Simulation summary

cubic SrCaAuP (F-43m) was studied in GW (G0W0@HSE06), where its calculated lowest direct bandgap equals 1.041 eV.
Within DFT-HSE06, tetragonal TiNbMoSi (P4mm) is found to have an electronic DOS in a window of about ±0.2 eV centered on the Fermi energy of 0.596 states/eV per atom, an avg. Fermi velocity v<sub>F</sub> of 3.842 10⁵ m/s, a Voigt–Reuss–Hill shear modulus of 90.94 GPa, a Hill-averaged Young's modulus of 236.4 GPa, a C11 of 289.0 GPa and a C12 of 164.4 GPa.